Calculated properties

| Formula | Symmetry | Theory | Result |
|---|---|---|---|
| Li2Al2SeS3 | C2 | r²SCAN | shortest Al–S bond length 2.26 Å; shortest Al–Se bond length 2.38 Å; shortest Li–S bond length 2.44 Å |
| AgSn2Se4 | Fd-3m, #227 | r²SCAN+rVV10 | shortest Ag–Se bond length 2.58 Å; shortest Sn–Se bond length 2.78 Å |
| YPSe | Pnma, #62 | r²SCAN | nearest-neighbour spacing d(P–P) 2.36 Å; shortest Y–Se bond length 2.85 Å |
| BiGeF5 | P1, #1 | r²SCAN | shortest Ge–F bond length 1.84 Å; shortest Bi–F bond length 2.15 Å |